DFT results

Compound & Space group & Method & ΔH$_{mix}$ relative to Na$_{3}$InCl$_{6}$ (R$\bar{3}$) and Na$_{3}$InI$_{6}$ (R$\bar{3}$) [meV/atom] \\
\hline
triclinic InNa$_{3}$I$_{5}$Cl & #1 & r2SCAN+D3(BJ)-ATM & 9.156 \\